## CN₄NbTi₄ (space group No. 139), (001) slab, slab thickness = 10.6 Å
HSE06 results
remark: doubtful: it includes the strain energy of another functional's geometry
surface energy γ: 1.56 J/m2